First-principles data

monoclinic InGaZnO₄ (#10), pair made of the Ga vacancy and Al incorporated on the Ga sublattice, Ga and Zn ordered in rows, charge -2, spin 1/2, about Cs symmetry, nucleus: In with 6 O at 2.15 to 2.23 Å, 4.4 Å from the atom with the most spin, mean of 2 alike | hybrid DFT (HSE06) (remark: the isotropic part lacks core polarization) | ¹¹⁵In hyperfine A-tensor eigenvalue with the smallest absolute value: -10.2 MHz | ¹¹⁵In A-tensor principal component (middle in magnitude): -11.7 MHz | ¹¹⁵In hyperfine A-tensor eigenvalue with the largest absolute value: -11.8 MHz
bixbyite In₂O₃ (#206), In vacancy, charge -2, spin 1/2, on the In site with 6 O at a mean 2.19 Å, about C1 symmetry, nucleus: In with 6 O at 2.11 to 2.24 Å, 2.23 Å from the atom with the most spin | hybrid DFT (HSE06) (remark: this charge is never the stable one; the isotropic part lacks core polarization) | ¹¹⁵In hyperfine A-tensor eigenvalue with the smallest absolute value: -141 MHz | ¹¹⁵In A-tensor principal component (middle in magnitude): -142 MHz | ¹¹⁵In hyperfine A-tensor eigenvalue with the largest absolute value: -143 MHz
zincblende InP (#216), P vacancy, charge +2, spin 1/2, about C3v symmetry, nucleus: In with 3 P at 2.51 Å, 4.64 Å from the atom with the most spin | hybrid DFT (HSE06) (remark: this charge is never the stable one; the isotropic part lacks core polarization) | ¹¹⁵In hyperfine A-tensor eigenvalue with the smallest absolute value: 25.0 MHz | ¹¹⁵In A-tensor principal component (middle in magnitude): 25.0 MHz | ¹¹⁵In hyperfine A-tensor eigenvalue with the largest absolute value: 125 MHz
diamond cubic Si, pair made of In on a lattice site and Al on a lattice site, charge -1, spin 1/2, about C3v symmetry, nucleus: In with 3 Si at 2.52 Å and 1 Al at 2.71 Å, part of the defect, 2.71 Å from the atom with the most spin | hybrid DFT (HSE06) (remark: the isotropic part lacks core polarization) | ¹¹⁵In hyperfine A-tensor eigenvalue with the smallest absolute value: -84.5 MHz | ¹¹⁵In A-tensor principal component (middle in magnitude): -84.5 MHz | ¹¹⁵In hyperfine A-tensor eigenvalue with the largest absolute value: 347 MHz